DFT results

SevenNet-l3i5 (machine-learned potential) predicts that cadmium at the indium position (Cd_In) in Au2 Bi1 In1 (Pmmn) (1/8 substitution) has a substitution energy of 0.20 eV.

DFT (PBEsol) predicts that bismuth at the niobium position (Bi_Nb) in Nb1 Pt2 (Immm) (1/9 substitution) has a substitution energy of 3.19 eV.

vdW-DF2 predicts that Ir substituting for Ru in Ca2RuNiGe2 (P-4m2) (1 in 4) (remark: doubtful: it includes the strain energy of another functional's geometry) has a substitution energy of -0.22 eV.

MACE-MPA-0+D3(BJ) (machine-learned potential) predicts that Bi substituting for Si (6-fold site) in BaSi4O9 (P-6c2) (1 in 8) has a substitution energy of 5.76 eV.

r2SCAN+D3(BJ)-ATM gives Lu substituting for Pt in A15 Nb3Pt (Pm-3n) (1 in 8) a substitution energy of 3.00 eV.

PET-OMAD-S (machine-learned potential) predicts that Te substituting for Sb (site 2 of 4) in In3Ga2PSb4 (R3m) (1 in 16) has a substitution energy of -0.22 eV.

DFT (PBEsol) gives arsenic at the germanium position (As_Ge) in Ge2 N1 Y4 (I4/mmm) (1/10 substitution) a substitution energy of -0.65 eV.

r2SCAN meta-GGA gives mercury at the gallium position (Hg_Ga) in Al1 As4 B2 Ga1 (Amm2) (1/4 substitution) a substitution energy of 1.71 eV.

WC predicts that ruthenium at the lead position (Ru_Pb) in tetragonal lead(II) titanate (P4mm) (1/8 substitution) (remark: doubtful: it includes the strain energy of another functional's geometry) has a substitution energy of 3.40 eV.

PET-MAD-S 1.6 (machine-learned potential) gives arsenic at the germanium position (As_Ge) (site 1 of 2) in ordered Ge0.375Si0.625 (I-42m) (1/24 substitution) a substitution energy of 0.20 eV.

r2SCAN+SOC gives cadmium at the indium position (Cd_In) in Al1 In1 Sc1 Y1 (P4mm) (1/8 substitution) (remark: doubtful: it includes the strain energy of another functional's geometry) a substitution energy of 0.19 eV.

r2SCAN+SOC gives vanadium at the tungsten position in Mg1 Rh6 W1 (P4/mmm) (1/4 substitution) (remark: doubtful: it includes the strain energy of another functional's geometry) a substitution energy of -0.27 eV.